Compound & System & Theory & Remark & Result \\
\hline
amorphous InGaZnO4 of low density (5.24 g/cm³) & O atom (neighbours Ga at 1.94 Å (which has 5 O), Zn at 1.97 Å (4 O), Zn at 2.09 Å (4 O), In at 2.16 Å (5 O)), defect-free, quenched sample 1 & LAK ΔSCF on r2SCAN geometries & not checked against measurements; a learned potential made the glass & core-level O 1s binding-energy shift (relative to its element's mean in the defect-free film) 0.29 eV \\
2H-MoSe2 & interstitial C & HSE06 & - & distance from the C atom to its nearest neighbour, Se (charge 0) 1.81 Å; distance from the C atom to its nearest neighbour, Se (charge -1) 1.83 Å; distance from the C atom to its nearest neighbour, Se (charge -2) 1.85 Å \\
wurtzite AlN doped with 16.7% Lu on the cation sites & (0001) film, equibiaxial strain -1%, one SQS realization, cell contents Al40Lu8N48 & r2SCAN & the same calculation in r2SCAN+rVV10 missed its lab check & electromechanical coupling kt² 7.7 % \\
gaseous InCl2(OPh)⁻ & doublet, anion of: dichloro(phenoxo)indium & ωB97X-D3(BJ) & - & shortest In-Cl distance (center to ligand) 2.416 Å; longest In-Cl distance (center to ligand) 2.434 Å; In-O distance 2.089 Å; Cl-In-Cl angle 108 degrees; smallest Cl-In-O angle 102 degrees; largest Cl-In-O angle 108 degrees \\
step in which adsorbed Al(CH3)3Cl and adsorbed CoCl react to give adsorbed Al(CH3)2Cl and adsorbed Co(CH3)Cl on Al/Co-terminated CoAl(110) & - & rev-vdW-DF2 & this method missed its lab check; the program warned about an electronic state; the path may rise further; only an estimate, as no saddle converged & activation barrier from the separately adsorbed reactants 0.77 eV \\
GaAs (F-43m) with Si on 1.56% of the Ga sites (3.4×10²⁰ cm⁻³) & periodic array of neutral dopants, at the undoped r2SCAN lattice, no spin-orbit coupling & r2SCAN & not checked against measurements; the sampled k-points may miss some valleys & Fermi level above the conduction band edge 0.633 eV \\
OH-terminated a-MoO3 (4.1 OH/nm²) as a model for molybdenum native oxide & reaction O-H* + Ru(chd)(CO)3 → O-Ru(CO)3(chd·H)* (Ru(chd)(CO)3 = tricarbonyl(1,3-cyclohexadiene)ruthenium), A = 1.46 nm² per cell & rev-vdW-DF2//r2SCAN+rVV10 & r2SCAN+rVV10 missed its lab check on barriers; one patch of a glass that a learned potential made & transition-state energy (relative to the separated reactants) 0.09 eV \\
amorphous TiO2 with 4.1 OH per nm² & tricarbonyl(trimethylenemethane)ruthenium adsorbed on a full inhibitor layer of (dimethylamino)trimethylsilane (bound by SiMe3(NMe2) + H* → SiC3H9* + C2H7N; 3.4 per nm²), less one molecule per cell,, 1.46 nm² cell & transition-state theory on HSE06-D3(BJ)//r2SCAN+rVV10 & not checked against measurements; one patch of a glass that a learned potential made; with estimated vibrations & Arrhenius activation energy of molecular desorption (250 °C) 0.56 eV; log10 of the rate constant of molecular desorption in s⁻¹ (150 °C) 10.9; log10 of the rate constant of molecular desorption in s⁻¹ (250 °C) 12.2; log10 of the rate constant of molecular desorption in s⁻¹ (350 °C) 13.0 \\
free-standing (001) slab of polar orthorhombic (Pca21) Hf0.5Zr0.5O2 with 6 cation layers & polar axis c, Hf and Zr in alternate planes, with 1 × (O replaced by NH) on each face per 26 Å² cell, faces named by its polarization as cut & one-shot HSE06 on r2SCAN+rVV10 orbitals and geometries & not checked against measurements & energy of the crystal that it was cut from relative to the bulk monoclinic (P21/c) phase 66.7 meV per cation \\
wurtzite CoO(0001) with 5.7 bridging OH per nm² (a model of native cobalt oxide) & reaction C5H7O2* + H2 → Hacac + H* at a full inhibitor layer of acetylacetone (enol) (bound by Hacac + OH* → C5H7O2* + H2O; 2.8 per nm²), surface cell area 1.40 nm², p = 10 Pa & transition-state theory on optB88-vdW//r2SCAN+rVV10 & r2SCAN+rVV10 missed its lab check on layers' densities and losses; a higher saddle may lie on the way; this method nearly closes the oxide's gap & Arrhenius activation energy of the reaction from the adsorbed state (250 °C) 1.25 eV; log10 of the rate constant of the reaction from the adsorbed state in s⁻¹ (250 °C) -0.3; log10 of the reverse rate constant in s⁻¹ (250 °C) 12.0; log10 of the reaction probability per collision (250 °C) -14.3 \\
gas-phase dissociative electron attachment e⁻ + TiCpF → TiF + Cp⁻ & - & PBE0-D3(BJ)//ωB97X-D3(BJ) & not checked against measurements & thermochemical threshold energy at 0 K 2.60 eV \\
NF3/β-Ga2O3(010) adsorption system, bare surface & non-dissociative adsorption, θ = 0.73 nm⁻² & ωB97M-V//r2SCAN+rVV10 & not checked against measurements; the surface is metastable, as it has a lower form; at best metastable, as a reacted form is lower in r2SCAN+rVV10 & adsorption energy (negative if bound) -0.48 eV \\